Calculated properties

At the HSE06 level, AgHg2InS4 (space group Cm) shows a maximum directional lattice thermal conductivity κ$_{lat}$ at T = 300 K (BTE with HSE06 force constants) of 0.83 W/(m K) and a Δκ$_{L}$/κ$_{L}$ from natural to isotopically pure composition (HSE06, 300 K) of 0.23 %.